At the r²SCAN level, Bi1 Ir1 O6 Sr2 (P21/c) shows a total spin magnetic moment with spin-orbit coupling of 0.33 μB per formula unit. At the r2SCAN+rVV10 level, Fr5Sb2Br12 (C2/m) shows a total spin magnetic moment with spin-orbit coupling of 0.93 μB per formula unit. At the r²SCAN level, Ir1 O12 P3 Ta1 (P1) shows a total spin magnetic moment with spin-orbit coupling of 0.13 μB per formula unit. At the r²SCAN level, Sb1 Ti6 Zn1 (Pm-3) shows a total spin magnetic moment with spin-orbit coupling of 1.00 μB per formula unit. At the r²SCAN level, Cr1 Na1 O6 Pu1 (P21/c) shows a total spin magnetic moment with spin-orbit coupling of 2.87 μB per formula unit. At the r²SCAN level, Ba2 Fe1 Ir3 O12 (R-3m) shows a total spin magnetic moment with spin-orbit coupling of 0.15 μB per formula unit.